Simulation summary

When MnRh6Cd5 (#65) is calculated with PBEsol, the DOS within ~0.4 eV of EF is 0.871 states/eV per atom, the spin polarization near the Fermi level is 21.39 % and the largest atomic spin magnetic moment is 3.211 μ_B.
When V2Te3 (#167) is calculated with r²SCAN+D3(BJ)-ATM, the DOS within ~0.4 eV of EF is 0.726 states/eV per atom and the largest atomic spin magnetic moment is 2.165 μ_B.
When substitutional Al on the Si site (Al(Si)) (next to 3 Ge, 2 Si and 5 W) in W4Ge3Si5 (#38) (5% Al doping) is calculated with MS2, the DOS within ~0.4 eV of EF is 0.202 states/eV per atom.
We ran r2SCAN on substitutional H on the O site (H(O)) (4-fold site) in PbO2 (#62) (on 1 of 16 sublattice sites) and found that its DOS within ~0.4 eV of EF is 0.075 states/eV per atom.
When substitutional Mn on the W site (Mn(W)) (next to 6 Mo and 2 W) in W5Mo7 (#12) (on 1 of 15 sublattice sites) is calculated with r2SCAN, the DOS within ~0.4 eV of EF is 0.516 states/eV per atom, the spin polarization near the Fermi level is 6.10 % and the largest atomic spin magnetic moment is 3.388 μ_B.
When a neutral Pt-on-In antisite (Pt(In)) (next to 12 Pt) in Pt11In5 (#10) (32-atom supercell) is calculated with r²SCAN+SOC, the DOS within ~0.4 eV of EF is 0.552 states/eV per atom.
When Mo substituting for Nb in Nb3S4 (P63/m) (1 in 12) is calculated with PBEsol, the DOS within ~0.4 eV of EF is 0.363 states/eV per atom.
When a neutral Hf vacancy defect (Vac(Hf)) (site 1 of 3) in Hf3S4Te2 (#156) (36-atom supercell) is calculated with r2SCAN (remark: doubtful: the cell, or its vacuum, may be too small for this result), the DOS within ~0.4 eV of EF is 0.154 states/eV per atom.
When AlB2-type ScB2 is calculated with r²SCAN-L, the DOS within ~0.4 eV of EF is 0.289 states/eV per atom.
When substitutional In on the Si site (In(Si)) in LaZnSi (#194) (on 1 of 12 sublattice sites) is calculated with LDA, the DOS within ~0.4 eV of EF is 0.635 states/eV per atom.
When pašavaite (Pd3Pb2Te2) is calculated with optPBE-vdW, the DOS within ~0.4 eV of EF is 0.330 states/eV per atom.
When La4InTe3 (#139) is calculated with r2SCAN, the DOS within ~0.4 eV of EF is 0.453 states/eV per atom.